r²SCAN gives P dopant at the fcc-Cu Σ17[001](410) STGB (replacing Cu at the most compressed boundary site, coverage of one solute atom per 0.79 nm²) (remark: this method missed its lab check) an E_seg vs. substitutional solute in bulk Cu (E_seg < 0: segregation favored) of -0.72 eV.
r²SCAN gives Zr at the coincidence interface of Cu(111) with N-terminated TiN(111) (substituting for Cu 0.5 Å from the interface plane, one solute atom per 0.66 nm², matched at 4:3 surface cells, rotated by 30°, TiN strained by -2.4% and -2.4%) (remark: not checked against measurements; an idealized interface, with no sites tried inside the TiN; the two sides sheared, so it depends on the coverage) an E_seg vs. substitutional solute in bulk Cu (E_seg < 0: segregation favored) of -2.65 eV.